First-principles data

HSE06-D3(BJ)//r2SCAN+rVV10 gives the reaction Ru(tmm)(CO)2* + H2 → Ru(tmm)(CO)2(H2) (which leaves the surface) on AlN(0001), with NH2 on three in four of the top Al atoms and NH3 on the rest, carrying the product of Ru(tmm)(CO)3 → Ru(tmm)(CO)2* + CO (1.00 nm² cell) (remark: not checked against measurements; the polar slab has an unscreened field; the precursor's own reaction is doubtful) an E_a from the adsorbed state of 0.83 eV, an E_TS relative to the separated reactants of 0.73 eV, a ΔE_rxn (separated reactants → adsorbed products) of -0.10 eV, a ΔE_r for non-interacting reactants going to non-interacting products of 0.43 eV and an energy required to desorb the gaseous product of 0.53 eV. optB88-vdW on rev-vdW-DF2 geometries predicts that an ordered monolayer of the thiol C12H26S (R-SH → RS* + H*, R = dodecyl, H* on a surface anion) on bare GaN(10-10) (remark: not checked against measurements; a small difference, which magnifies errors) has an incremental reaction energy per added molecule (2.43 → 3.04 nm⁻², negative if exothermic) of -4.4 eV and an incremental reaction energy per added molecule (3.04 → 4.06 nm⁻², negative if exothermic) of -4.3 eV. HSE gives Al-site Cr (Cr(Al)) in α-Al2O3 (R-3c) (net spin 4 μB at charge -1 and 5 μB at charge -2) (remark: from an extrapolated curve; such values missed their lab check) a structural relaxation energy of the q = -2 state from the atomic positions of the q = -1 state of 1.82 eV and a Huang–Rhys factor for lattice relaxation after the charge-state change -1 → -2, evaluated in charge state -2 of 51. DFT-LDA predicts that a monolayer of SnTe isostructural with SnS (at -2% biaxial strain, relaxed from a polar start) (remark: not checked against measurements; it has no polar well) has a valence band edge referenced to the upper vacuum level of -3.824 eV and an energy of the conduction band bottom with the top-side vacuum level set to zero of -3.442 eV.